Simulation summary

KNa3Al4Se6 (space group #12) / r2SCAN+rVV10 / shear modulus: 22 GPa / Young's modulus: 53 GPa
beta-Gd2Mo3O12 (space group #113) / HSE06, on the structure from r2SCAN / electronic permittivity: 3.13
alpha-Cs2MoO4 / r²SCAN / calculated least direct gap: 5.09 eV
CaCu2Sn2(103) (space group #129) / r²SCAN / work function: 4.10 eV